{"formula": "hexagonal C(0001)/GeS(100) Schottky contact", "xc": "r2SCAN+rVV10 with HSE06 band edges", "remark": "this method failed a lab check: a barrier's change between two metals on one substrate", "electron Schottky barrier [eV]": 1.18, "hole Schottky barrier [eV]": 0.509}
{"formula": "1L PtTe₂ in contact with V(100)", "xc": "r2SCAN+rVV10 with HSE06 band edges", "remark": "the sheet didn't stay whole; this method failed a lab check: a barrier's change between two contacts, against spectra", "electron Schottky barrier [eV]": 1.38, "hole Schottky barrier [eV]": -0.730}
{"formula": "1L ZrS₃ in contact with TaS₂", "xc": "r2SCAN+rVV10 with HSE06 band edges", "remark": "this method failed a lab check: a barrier's change between two contacts, against spectra", "electron Schottky barrier [eV]": 1.35, "hole Schottky barrier [eV]": 0.672}
{"formula": "HfO₂(001) (baddeleyite type) with a Mo(110) overlayer", "xc": "r2SCAN+rVV10 with HSE06 band edges", "electron Schottky barrier [eV]": 1.54}